Simulation summary

PBEsol gives PtTbAs (P42/mmc, No. 131) a V/N of 22.0 Å3/atom.

HSE06 predicts that LiNiMg2 (Fm-3m, No. 225) has a V/N of 15.8 Å3/atom.

r²SCAN gives SnCdPb2Se2S2 (Pm, No. 6) a V/N of 25.8 Å3/atom.

r²SCAN gives IrBa2O4 (I4/mmm, No. 139) (ε_biax = +0.8% in the (100) plane) a V/N of 15.5 Å3/atom.

SevenNet-0+D3(BJ) (machine-learned potential) gives MgCdHg2Se4 (R3m) (R3m order with 20% unlike pairs) a V/N of 28.4 Å3/atom.

PBEsol gives TiMnLaGe2 (I-4m2, No. 119) a V/N of 18.7 Å3/atom.

r²SCAN predicts that Al4GaP4As (R3m, No. 160) has a V/N of 20.9 Å3/atom.

HSE03 gives ReV (Imma, No. 74) a V/N of 13.7 Å3/atom.